First-principles data

## hydrogen-terminated Si(001)-2×1 surface, in-plane strain −3.0% (positive = tensile), reaction SiH4(g) + H* → SiH3* + H2(g) (exchange with a surface group; the molecule's Si atom gives one of its own H atoms to the leaving group, and takes the surface's) at a surface Si atom, 2.22 nm² cell
r2SCAN+rVV10 results
Si-Si distance at the transition state (a bond that the reaction forms): 3.75 Å
Si-H distance at the transition state (a bond that the reaction forms): 2.87 Å
H-H distance at the transition state (a bond that the reaction forms): 1.14 Å
Si-H distance at the transition state (a bond that the reaction breaks, shortest of 3): 1.49 Å
Si-H distance at the transition state (a bond that the reaction breaks, longest of 3): 1.65 Å
lower bound on the transition state's imaginary frequency: 1049 cm-1